4H-silicon carbide [#186], titanium dopant on a silicon site paired with an oxygen interstitial defect, 4H, Si(k) site, q = +1, S = 1/2, approx. Cs symmetry by PBEsol on HSE06 geometries → total spin-up minus spin-down population of the C atoms 0.72 electrons, total spin-up minus spin-down population of the O atoms 0.06 electrons, total spin-up minus spin-down population of the Si atoms 0.09 electrons, total spin-up minus spin-down population of the Ti atoms 0.14 electrons